interstitial H in amorphous In-Mg oxide (In:Mg = 5:1), 145-atom sample no. 3 by HSE06 hybrid DFT (remark: a learned potential made the glass; the activation energy is too high, to judge by measurements on In-Ga-Zn oxides) -> long-range migration barrier from the deepest site (charge +1) 1.39 eV
Ti [P6$_{3}$/mmc, no. 194], diffusion of interstitial helium by r²SCAN+rVV10 on rescaled r²SCAN geometries (remark: not checked against measurements) -> migration barrier for diffusion within the (001) plane (without zero-point energy) 0.36 eV, migration barrier for diffusion within the (001) plane (with zero-point energy from r2SCAN) 0.30 eV
the gas-phase ligand exchange SnHCl3 + AlH3 → SnH2Cl2 + AlH2Cl by ωB97X-D3(BJ) -> reaction entropy at 298 K and 1 bar 16.3 J/(mol K), zero-point contribution to the reaction enthalpy 4.6 kJ/mol
SiC [F$\bar{4}$3m, no. 216], (111) equi-biaxial tensile straining with free Poisson relaxation perpendicular to the plane by r2SCAN meta-GGA -> mean in-plane true stress (at 24% biaxial strain) 46.9 GPa, mean in-plane true stress (at 26% biaxial strain) 45.9 GPa
the second transition state in the aqueous oxidation of the Si-H bond of Si(OSiH3)2(SiH3)-H (a cluster model of silicon's native oxide) by H2SO5, 3 further explicit waters, etchant at 1 mol/L, its parts already together, multistep oxidation; at this point: H-O forms, Si-H breaks, O-O breaks and 3 H transfers by B3LYP-D4/C-PCM -> Si-H distance (bond to the leaving group) 1.578 Å, magnitude of the imaginary frequency 469 cm-1
amorphous mixed oxide of indium, gallium and zinc in the atomic proportions 2:1:2, O atom (bonded to 2 Ga and 1 Zn; 3.82 Å from the defect) at interstitial H (charge +1; as a hydroxyl; nearest metals Zn at 2.5 Å, In at 2.7 Å, Zn at 2.7 Å, In at 2.8 Å and In at 3.5 Å) by HSE06 on r²SCAN geometries (remark: such values missed their lab check; a learned potential made the glass; includes a lasting rearrangement of the glass) -> quadrupole coupling C_Q of ¹⁷O 4.98 MHz
SiH$_{2}$I$_{2}$/Cl/Si$_{0.5}$Ge$_{0.5}$(100)-(2×1) with 1 ML Cl, i.e. one Cl per surface dimer atom, coverage 0.82 per nm², reacted: split into SiH2ClI (with Cl from the surface, unbound) and I (on Ge), 1 I-Si bond opened by HSE06-D3//r²SCAN+rVV10 (remark: not checked against measurements; one random arrangement of the alloy; other products may be lower) -> reactive adsorption energy from the gas (negative if exothermic) -0.89 eV
perovskite SrTiO3 with 4 Ba for Sr in 8 formula units, one quasi-random cell, (111) film clamped to the lattice of SrRuO3, space group Cc by r²SCAN+rVV10 (remark: not checked against measurements; for one orientation of the dopants) -> strain energy relative to the stress-free cell 12.8 meV per formula unit, mean in-plane stress (positive if tensile) -3.6 GPa, imposed biaxial strain (positive if tensile) -1.03 %
rhombohedral AlLaO$_{3}$ [R$\bar{3}$c, no. 167], tungsten interstitial (W$_\text{i}$) by r²SCAN with HSE06 band edges (remark: a lower state may be missing) -> zero phonon line (electron capture at charge +3) 2.70 eV, relaxation energy (electron capture at charge +3) 1.67 eV, mean phonon energy (electron capture at charge +3) 39 meV, classical barrier to nonradiative capture (electron capture at charge +3) 0.16 eV, emission width at 300 K (electron capture at charge +3) 0.75 eV
Mn substituting for Ti at the (113) twin boundary in C54 TiSi2, one solute atom per 0.72 nm², with a the shortest axis and c the longest by RPBE (remark: not checked against measurements) -> segregation energy from a substitutional site in bulk TiSi2 (negative if bound) (most stable site) -0.98 eV
(CH3)2NNH2* dissociation into N(CH3)2* and NH2* on Mo(110) with 2.7 preadsorbed CH2CHCH2 per nm², in-plane cell area 1.12 nm² by rev-vdW-DF2 (remark: the layer rearranges into a higher form than its reference, and a lower one may exist) -> N-N distance in the transition state (breaking bond) 1.80 Å, magnitude of the transition state's imaginary frequency (rigid slab) 540 cm-1, net Bader charge on the adsorbate in the transition state -0.23 e, zero-point correction to the forward barrier -0.09 eV
Nb5B6 [Cmmm], with the a axis shorter than b by r²SCAN + Boltzmann transport (remark: this method missed its lab check) -> phonon-limited resistivity at 295 K (along a) 10.9 μΩ cm, phonon-limited resistivity at 295 K (along b) 12.1 μΩ cm, phonon-limited resistivity at 295 K (along c) 13.8 μΩ cm, phonon-limited resistivity at 295 K (averaged over directions) 12.1 μΩ cm
alpha-Al$_{2}$O$_{3}$(1$\bar{1}$02) bearing 4.1 terminal OH/nm² and 4.1 bridging OH/nm², etch step *Al + *OH + HCl(g) + H2O(g) → *Al-Cl + H2O(g) + H2O(g) (HCl turning OH into H2O, with H2O as the proton's relay), 1.22 nm² surface cell by rev-vdW-DF2//r²SCAN+rVV10 (remark: not checked against measurements) -> co-adsorption energy of both molecules before reaction (negative if bound) -2.32 eV, reaction energy (from the separated reactants to the separated products, at the best site found) -0.31 eV
wurtzite AlN [P63mc], Li on Al's site next to O on N's site, charge +1, spin 1, about Cs symmetry, nucleus: Al with 4 N at 1.87 to 1.92 Å, 1.92 Å from the atom with the most spin, mean of 2 alike by r²SCAN on HSE06 geometries -> quadrupole coupling eQVzz/h of ²⁷Al 5.66 MHz, net spin on the atom (in its Voronoi cell) 0.000 electrons
a-In-Ga-O (cation ratio In:Ga = 1:2), Ga atom (bonded to 5 O at 1.88 to 2.02 Å) (the lower in coupling of 2 such), no defects, quench #5 by HSE06 on r²SCAN geometries (remark: such values missed their lab check; a learned potential made the glass) -> quadrupole coupling C_Q of ⁷¹Ga -11.0 MHz
one tungsten adatom on a 1×1 commensurate palladium overlayer two atomic layers thick on Cu(100) by RPBE (remark: not checked against measurements; the adatom is metastable, as it's lower once it enters or rearranges the surface; it may sink or react before it hops; the adatom is partly embedded, or the surface buckles under it; probably depends on the cell's size; the added element's arrangement is assumed) -> barrier for exchange with a surface atom 0.183 eV
reactant complex of the gas-phase protolysis SiH(N(CH3)2)3 + HCOOH → Si(N(CH3)2)3(OCHO) + H2, S = 0 by PBE0-D3(BJ)//ωB97X-D3(BJ) (remark: not checked against measurements) -> enthalpy at 298 K relative to the separated reactants -42.8 kJ/mol
a-In-Ga-O (cation ratio In:Ga = 3:1), H atom (of a hydroxyl; nearest O at 1.017 and 1.50 Å; its O has In at 2.20 Å (which has 5 O), In at 2.24 Å (6 O), In at 2.27 Å (6 O)) at an O vacancy holding two H (charge +2; as one H on metal and a hydroxyl; the missing O was bonded to 4 In; nearest metals In at 2.2 Å, In at 2.2 Å, In at 2.2 Å, In at 2.7 Å and In at 3.8 Å) by r2SCAN meta-GGA (remark: such values missed their lab check, which had only other elements; a learned potential made the glass) -> quadrupole coupling C_Q of ²H 0.153 MHz, field-gradient asymmetry η 0.13
amorphous mixed oxide of indium, gallium and zinc in the atomic proportions 2:3:1, In atom (bonded to 6 O; 2.71 Å from the defect) at interstitial H (charge +1; as a hydroxyl; nearest metals Ga at 2.6 Å, Ga at 2.6 Å, In at 2.7 Å, Zn at 2.8 Å and Ga at 2.8 Å) by LAK on r²SCAN geometries (remark: such values missed their lab check, which had only other elements; a learned potential made the glass; includes a lasting rearrangement of the glass) -> quadrupole coupling C_Q of ¹¹⁵In 140 MHz
gaseous Ge(OMe), name: methoxogermanium by binary-encounter-Bethe (BEB) theory on G0W0 levels//ωB97X-D3(BJ) (remark: not checked against measurements) -> total electron-impact ionization cross section at 50 eV 8.52 Å², total electron-impact ionization cross section at 70 eV 8.78 Å², total electron-impact ionization cross section at 100 eV 8.38 Å², total electron-impact ionization cross section at 200 eV 6.52 Å², total electron-impact ionization cross section at 500 eV 3.78 Å², total electron-impact ionization cross section at 1000 eV 2.28 Å²
Pbcn HfO$_{2}$ doped with Sr at a cation-site fraction of 3.12%, with O-site vacancy fractions of 1.56% compensating and 3.12% uncompensated, relaxed lattice parameters and positions (zero stress), one Hf$_{31}$SrO$_{61}$ SQS, no configurational averaging by r²SCAN+rVV10 (remark: not checked against measurements; an electronic state is unsure) -> energy relative to the polar Pca21 phase 99.2 meV per formula unit
amorphous InGaZnO$_{4}$ quenched at 270 K/ps, O atom (bonded to 2 In and 1 Zn; 3.45 Å from the defect) at an O vacancy with one H 3.5 Å away (charge -1; as H on metal; the missing O was bonded to 1 In and 3 Zn; the metals nearest to the vacant site are In at 1.6 Å, In at 1.8 Å, Zn at 2.0 Å, Zn at 3.6 Å and In at 3.9 Å) by r2SCAN meta-GGA (remark: such values missed their lab check; a learned potential made the glass; metals trap two of the electrons, and in HSE06 such forms are almost never as stable as charge +1; includes a lasting rearrangement of the glass) -> quadrupole coupling C_Q of ¹⁷O 3.60 MHz, field-gradient asymmetry η 0.89
cleavage of the Si–Sn bond by aqueous HF$_{2}$⁻ in the SiH$_{2}$(OH)-SnH$_{3}$ cluster model of SiGeSn, 3 additional explicit H₂O, etchant at 1 mol L⁻¹, associative reaction path by ωB97M-V/SMD//B3LYP-D4 (remark: this method missed its lab check; rough, as its top isn't a saddle) -> Gibbs energy barrier at 25 °C (largest rise from the reactants or any minimum reached first) 41.7 kJ/mol, log10 of the Eyring rate per bond in s⁻¹ (25 °C, 1 mol/L of etchant) 5.5, log10 of the second-order Eyring rate constant per bond in L mol⁻¹ s⁻¹ (25 °C, dilute limit) 5.5
subsurface interstitial C under the Sc-terminated ScSi(010) surface, axes c < a < b, 1.7 C atoms/nm², most stable site 2.15 to 4.3 Å deep by BEEF-vdW on rescaled rev-vdW-DF2 geometries (remark: the same calculation in rev-vdW-DF2 missed its lab check on pure metals; run without spin, though it may be magnetic) -> absorption energy (C taken from gaseous CH4 minus 2 H2, negative if exothermic) 2.14 eV, energy relative to C on the surface -0.48 eV
Si [P6$_{3}$/mmc, no. 194], interstitial Li at the I3 (T2) stacking fault on (0001), charge state +1 by PBEsol on rescaled r²SCAN geometries (VASP) (remark: not checked against measurements) -> segregation energy (on the lowest site in or beside the fault, negative if bound) 0.015 eV
CH$_{3}$CH(CH$_{3}$)NC(C)NCH(CH$_{3}$)CH$_{3}$ on Co/Si-terminated CoSi$_{2}$(110) by RPBE//rev-vdW-DF2 (remark: the same calculation in rev-vdW-DF2 missed its lab check) -> formation energy (against CH4(g), NH3(g) and H2(g)) 9.72 eV
layered hexagonal (held flat) ZnO with Na on 8.33% of the cation sites and Sc on 8.33% of the cation sites, stress-free, one quasi-random Zn40Na4Sc4O48 cell by DFT-LDA (remark: not checked against measurements) -> energy relative to the wurtzite phase 58.8 meV per formula unit
interstitial W in amorphous LaAlO$_{3}$, q = +5, ensemble mean over amorphous models, lowest-energy site in each by r2SCAN meta-GGA (remark: this method missed its lab check; a learned potential made the glass) -> distance from W to its nearest atom 1.83 Å
a-Ga-Zn-O (cation ratio Ga:Zn = 1:5), O atom (neighbours Zn at 1.91 Å (which has 4 O), Zn at 1.95 Å (4 O), Zn at 1.99 Å (4 O), Zn at 2.05 Å (4 O)), pristine, quenched model 7, 1 eV broadening, energies calibrated against the measured ZnO peak by r²SCAN with half a core hole (remark: not checked against measurements; a learned potential made the glass) -> peak cross-section of the O K-edge absorption (1st of 2 peaks) 1.14 Mb, peak cross-section of the O K-edge absorption (2nd of 2 peaks) 0.54 Mb
product complex for the gas-phase abstraction reaction Ta(CH$_{3}$O)$_{5}$ + OH → Ta(CH$_{3}$O)$_{4}$(HCHO) + H$_{2}$O, spin multiplicity 2 by PBE0-D3(BJ)//ωB97X-D3(BJ) (remark: not checked against measurements) -> enthalpy at 298 K relative to the separated reactants -150.8 kJ/mol
[Au(C$_{2}$H$_{5}$NO$_{2}$)(OH)(H$_{2}$O)$_{2}$]²⁺ = [Au(C$_{2}$H$_{4}$NO$_{2}$)(OH)(H$_{2}$O)]⁺ + H$_{2}$O + H⁺ (aqueous), ligand, in any protonation state: glycinate by ωB97M-V/SMD//B3LYP-D4 with 12 explicit outer waters (remark: this method missed its lab check; the method's mean absolute error on like measurements is 1.6 log units; a structure keeps a stray imaginary mode) -> pKa at 25 °C -4.2, standard Gibbs energy of reaction at 25 °C -24.2 kJ/mol
monoclinic HfO2 [P21/c], In on Hf's site next to In on Hf's site, charge -1, spin 1/2, about C1 symmetry, nucleus: O with 1 Hf at 2.12 Å and 2 In at 2.19 to 2.27 Å, with the most spin by HSE06 hybrid DFT (remark: this charge is never the stable one) -> net p spin on the atom (in its PAW sphere) 0.683 electrons